r2SCAN+rVV10 run on W(NtBu)2(NMe2)2 adsorbed on bare TiN(100), coverage 0.56 per nm², intact finished: closest bonding distance of adsorbate W to surface N = 2.21 angstrom, closest bonding distance of adsorbate N to surface Ti = 2.14 angstrom, largest change in W–N bond distance upon adsorption = 0.215 angstrom, largest change in C–N bond distance upon adsorption = 0.045 angstrom, largest change in C–H bond distance upon adsorption = -0.011 angstrom